Computed values

| crystal | symmetry | case | method | result |
|---|---|---|---|---|
| Nb₃Mo₁₃ | Amm2 | pressure: 5 GPa | DFT-r2SCAN | longest distance from Mo to its first shell of neighbours 2.754 Å; change in volume -1.889 % |
| Mn₂FePtNi₈ | Cm | -1.6% (100) biaxial strain | DFT-r2SCAN | net magnetic moment 1.35 μB/atom |